Calculated properties

Q: What does DFT-PBE give for Cd6TeS2Se3 (Cm)?
A: The average first-shell bond length around the Cd site is 2.866 Å.

Q: What does DFT-PBE give for BaCdOSe (Pm, monoclinic) (on the lattice of BaHgOSe) (remark: doubtful: the result may have an error that comes from the set-up or the analysis)?
A: The average first-shell bond length around the Cd site is 2.364 Å.

Q: What does DFT-PBEsol give for Cd3Se4 (C2/m)?
A: The average first-shell bond length around the Cd site is 3.030 Å.

Q: What does DFT-PBEsol give for LaYCo4Cd4As4 (Pm, monoclinic)?
A: The average first-shell bond length around the Cd site is 2.910 Å.